## TiS in I41md
r2SCAN results
K_0: 150 GPa